| formula | symmetry | theory | result |
|---|---|---|---|
| PuTbPBr$_{2}$ | P3m1, no. 156 | r²SCAN+rVV10 | formation energy -1.90 eV/atom |
| Ni-Cu-Sn compound NiCuSn$_{2}$ | Pmma, no. 51 | DFT-r2SCAN | unscreened plasma energy of free electrons 5.87 eV; least unscreened plasma energy over polarisations 4.95 eV; lowest plasmon 14.17 eV; plasmonic quality −ε1/ε2 at 633 nm 0.58; sunlight absorbed by an opaque piece 30 %; daylight through a 10 nm film 25 % |